{"formula": "non-crystalline SiO2 with 4.1 surface OH groups per square nanometer", "case": "tricarbonyl(trimethylenemethane)ruthenium adsorbed on a full inhibitor layer of butanoic acid (bound by nPrCOOH + OH* → C4H7O2* + H2O; 3.4 per nm²), 1.45 nm² of surface per supercell", "xc": "HSE06-D3(BJ)//r2SCAN+rVV10", "remark": "not checked against measurements; one patch of a glass that a learned potential made; the slab has a lower form", "adsorption energy for molecular (undissociated) adsorption, negative if favorable [eV]": -0.69}